* free-standing 6-cation-layer film of hexagonal P-3m1 La₂O₃ with (011̄1) faces, 2×1 slab supercell, top and bottom each binding 3 NH₃ per 55 Å² cell, (hkl) in the 3.9 × 3.9 × 6.1 Å setting: LDA on r2SCAN+rVV10 geometries (remark: not checked against measurements; some molecules are loosely bound and turn easily; sensitive to the arrangement of H) vacuum-level difference ΔE_vac between the two sides (absolute value) 0.00 eV
* a free-standing (112) film of 8 cation layers cut from tetragonal (P42/nmc) Hf0.5Zr0.5O2, indexed on a 3.6 × 3.6 × 5.2 Å cell, Hf and Zr in alternate planes, with 5 H2O taken up on each face per 37 Å² cell: r2SCAN+rVV10 (remark: not checked against measurements; it may have no barrier to the lower form; some molecules are loosely bound and turn easily; sensitive to the arrangement of H; only metastable) vacuum-level difference ΔE_vac between the two sides (absolute value) 0.45 eV
* isolated GeO₂(001) slab of 6 cation planes built from the α-PbO₂-like Pbcn phase, 2×1 slab supercell, top and bottom each binding 2 HF per 46 Å² cell, (hkl) in the 4.3 × 5.3 × 4.8 Å setting: r2SCAN on r2SCAN+rVV10 geometries (remark: not checked against measurements; sensitive to the arrangement of H) vacuum-level difference ΔE_vac between the two sides (absolute value) 0.00 eV
* slab model of the monoclinic HfO₂ (1̄01) surface (P21/c, free-standing, 8 cation layers), 5 H₂O adsorbed on each surface per 35 Å² cell: PBEsol on r2SCAN+rVV10 geometries (remark: not checked against measurements; some molecules are loosely bound and turn easily; sensitive to the arrangement of H) vacuum-level difference ΔE_vac between the two sides (absolute value) 0.00 eV